LiCaYS3 (C2/m) by DFT (r2SCAN) => average volume per atom 21.2 A^3/atom
Np2PuO6 (Immm) by r2SCAN+U => average volume per atom 13.3 A^3/atom
WTeSe3I (P-1) by r2SCAN+rVV10 => average volume per atom 28.3 A^3/atom
Sm2MgGe2 (P4/mbm) by DFT (r2SCAN) => average volume per atom 23.5 A^3/atom
PdPt3Au (C2/m) by DFT (r2SCAN) => average volume per atom 15.8 A^3/atom
RuIrCu (P4/nmm) by DFT (r2SCAN) => average volume per atom 13.2 A^3/atom
Pd8CuSb2 (Immm) by DFT (r2SCAN) => average volume per atom 16.1 A^3/atom
NiRhCu4 (P4/mmm) by DFT (r2SCAN) => average volume per atom 11.7 A^3/atom